DFT-r2SCAN run on a Si dangling bond (backed by three Si) near the interface of HfO2/SiO2 on Si(001), 0.4 Å into the Si from interface 1, the upper (001) face of Si against SiO2, total charge +1, reaction: Si-H → bare Si + H in a nearby bond (remark: one path at one site in one model; the products have a lower arrangement; the same calculation in HSE06 missed its lab check) finished: energy of the final state relative to the neutral passivated site alone and a hole at the valence edge of Si = 1.84 eV